Crystal & Symmetry & Functional & Remark & net magnetic moment μ [μB per atom] \\
\hline
TaBeZn & Imma, no. 74 & r2SCAN meta-GGA & - & 0.00 \\
VWSe2S2 & P-6m2, no. 187 & r2SCAN meta-GGA & the magnetic order is undecided & 0.17 \\
SrRhAl4Si2 & P4/mmm, no. 123 & r2SCAN meta-GGA & - & 0.00 \\
Ti7Si(CO3)16 & P-1 & r2SCANh & - & 0.00 \\
LaGeS3 & P21/c, no. 14 & r2SCAN meta-GGA & - & 0.00 \\
weberite-type La3NbO7 & Pnma, no. 62 & r2SCAN meta-GGA & - & 0.00 \\
V2O3 (vanadium sesquioxide) & C2/c, no. 15 & r2SCAN meta-GGA & - & 0.00 \\
AlHS & Pnnm & r2SCAN+D4 & - & 0.00 \\
Te3SeO8 & P-1 & HSE06+D3 & - & 0.00 \\
Na3BN2 & P21/c, no. 14 & r2SCAN+rVV10 & - & 0.00 \\
NbRu6Al5 & Immm, no. 71 & r2SCAN meta-GGA & - & 0.00 \\
CaPdPb & P-62m, no. 189 & r2SCAN meta-GGA & - & 0.00 \\
Hf2IrN2 & I4/mmm & r2SCAN meta-GGA & - & 0.00 \\
Au2Al & Pnnm & r2SCAN meta-GGA & - & 0.00 \\
Cs2NiO2 & I4/mmm, no. 139 & r2SCAN+U+rVV10 & - & 0.00 \\
AuSn7Ge16O48 & C2, no. 5 & r2SCAN meta-GGA & the magnetic order is undecided & 0.01 \\
YRh6Sb4 & P-6m2, no. 187 & r2SCAN meta-GGA & - & 0.00 \\
SrRhSn4 & Cmcm & r2SCAN+rVV10 & - & 0.00 \\
Nd8MnCr7O24 & P-1, no. 2 & r2SCAN+U & 4f moments left out & 0.03 \\
ScTiGe4 & Amm2, no. 38 & r2SCAN+rVV10 & - & 0.00 \\
Zr2RuGa3 & P63/mmc, no. 194 & r2SCAN meta-GGA & - & 0.13 \\
Zr2TiC3 & P-3m1, no. 164 & DFT (PBEsol) & - & 0.00 \\
NaCu7Zn16Al8S32 & I-42m, no. 121 & B3LYP & - & 0.00 \\
MgCu3Au4 & I4/mmm & r2SCAN meta-GGA & - & 0.00 \\